Formula	Space group	Case	Theory	Result
orthorhombic ZrSe2S	Pnma, #62	-	r²SCAN+rVV10	shear modulus of elasticity 23 GPa; elastic modulus (E) 59 GPa
orthorhombic SnNa2Te2S	Cmc21, #36	-	G0W0@r²SCAN (with r²SCAN's spin-orbit coupling added)	calculated G0W0+SOC direct band gap 2.63 eV; calculated G0W0+SOC direct–fundamental gap difference 0.00 eV
calcium ferrite-type MgAl2O4	Pnma	-	DD-r²SCANH	excess of the smallest direct bandgap over the fundamental bandgap at the DD-r2SCANH level 0.00 eV
Ti5Mn4	I4/mmm	no spin	r²SCAN	mean atomic volume 13.6 Å³/atom